With r2SCAN meta-GGA, we obtain for niobium beryllium silicide (NbBeSi) (P6_3/mmc) (spin-orbit: if heavy) a 300 K resistivity of 8-nm-wide square nanowires from r2SCAN, corrected for spin-orbit interaction where applicable of 21.6 uOhm cm.
Calculations on MgHf2N3 (C2/m) with r2SCAN, from the optical spectrum yield a plasma frequency of the conduction electrons of 5.23 eV.
With r2SCAN meta-GGA, we obtain for the Sr3(AsO4)2 (11-20) surface (R-3m) a surface energy σ of 0.78 J/m2.
Calculations on sodium mercury phosphide (Na4HgP2) (R-3m) with r2SCAN meta-GGA yield a calculated Kane parameter E_p for the transition across the lowest direct bandgap of 0.01 eV.
Calculations on CsHgSbTe3 (P2_1/c) with r2SCAN meta-GGA yield a shear elastic modulus of 9 GPa and an E of 23 GPa.
Calculations on Li2NdAgBi intermetallic (P4/nmm) (compare: mixture) with PBEsol against the same mixture yield a PBEsol energy relative to the mixture of competing phases of 12 meV atom⁻¹.
With AMSET without the carriers' screening of phonons (r2SCAN's bands fitted to HSE06's, with spin-orbit coupling), we obtain for barium silver scandium telluride (BaAgScTe3) (Pnma) (temperature: 600, bands: hse06, carriers: electrons, doping: 19) an n-type carrier mobility at 600 K computed with AMSET of 10 cm² V⁻¹ s⁻¹, an AMSET electron mobility along the second-best axis at 600 K of 7 cm² V⁻¹ s⁻¹, a relative contribution of polar optical phonons to electron scattering in the pure crystal at 600 K of 99 %, a Fröhlich scattering rate for electrons in the pristine material at 600 K of 248.4 per ps, an electron drift mobility μ computed using AMSET at a carrier density of 10¹⁹ cm⁻³ and 600 K of 10 cm² V⁻¹ s⁻¹ and an electrical conductivity at an electron concentration of 10¹⁹ cm⁻³ and 600 K (AMSET) of 15 S/cm.
Calculations on CdZnO2 (P3m1) with r2SCAN meta-GGA yield a total magnetic moment per atom of 0.00 μ_B/atom.
With r2SCAN meta-GGA, we obtain for Tl2SbTe (P4/mmm) a ΔE_f of -0.03 eV/atom.
With r2SCAN+U, we obtain for CaNi2O3(O2) (Pmmn) a shear elastic modulus of 39 GPa and an E of 104 GPa.
With r2SCAN meta-GGA, we obtain for the (11-26) face of cesium zinc fluoride (CsZnF3) (P6_3/mmc) a surface energy σ of 0.46 J/m2.
With r2SCAN meta-GGA, we obtain for SrSn2Bi intermetallic (P4/mmm) a ρ of 7.40 g cm⁻³, a decomposition energy ΔE_d (compound minus competing phases) of 120 meV atom⁻¹, a cohesive energy of 3.04 eV/atom and a total density of states (TDOS) at E_F of 0.65 per eV per atom.
With r2SCAN with independent particles and HSE06's gap, where absorption reaches 1 per μm, we obtain for strontium silver oxide (Sr2AgO3) (Cmcm) (remark: by direct transitions alone, 0.04 eV above the indirect gap) an absorption onset (α = 1 μm⁻¹) of 1.98 eV.
Calculations on D03 Fe3Ni with G0W0@PBEsol yield an inelastic lifetime τ of 2 eV electrons from PBEsol-based G0W0 of 2.7 fs, an electron inelastic mean free path at 2 eV (G0W0 on top of PBEsol) of 0.9 nm, an electron inelastic mean free path at 5 eV (G0W0 on top of PBEsol) of 1.0 nm, a PBEsol+G0W0 quasiparticle lifetime of holes 2 eV below the Fermi level of 3.2 fs, a hot-hole inelastic scattering length at 2 eV by G0W0 starting from PBEsol of 0.5 nm and a PBEsol-based G₀W₀ electron inelastic mean free path ratio (majority over minority spin) at 2 eV of 30.9.
With r2SCAN+rVV10, we obtain for Li5SrMgBi2Sb (R3m) a LTC in the direction of easiest heat flow at 300 K from the phonon Boltzmann equation at the r2SCAN level of 2.03 W/(m K).
With r2SCAN meta-GGA, we obtain for Y4Si3H4Br4F10 (P-1) a calculated Kane parameter E_p for the transition across the lowest direct bandgap of 4.91 eV.